compound & space group & theory & electron effective mass [electron masses] \\
\hline
Ag2Cl6CuZn & P1, No. 1 & r2SCAN & 5.70 \\
Ba3CaBi2O9 & P-3m1 & r2SCAN & 0.25 \\
Ni3(BO3)2 & Pnnm & r2SCAN+U & 18.00 \\
Pb2CdO2BrCl & Cm & r2SCAN+rVV10 & 0.50 \\
KO6Se2Y & Pnma, No. 62 & r2SCAN & 5.00 \\
C12H8N2O5 & C2/c, No. 15 & r2SCAN+rVV10 & 3.60 \\
CePu3Rb4S8 & R-3m, No. 166 & r2SCAN+rVV10 & 24.00 \\
Cs3KO8Ru2 & P-3m1, No. 164 & r2SCAN & 20.00 \\